Simulation summary

HSE06 run on Si, selenium–vacancy pair (VSi–SeSi), charge +1, spin 1/2, about Cs symmetry, nucleus: Si with 4 Si at 2.34 to 2.38 Å, 5.92 Å from the atom with the most spin, mean of 2 alike finished: spin density integrated over the atom's Voronoi cell = 0.024 electrons, PAW-sphere s spin population of the atom = 0.002 electrons, net p-electron spin within the atom's projector augmented-wave sphere = 0.010 electrons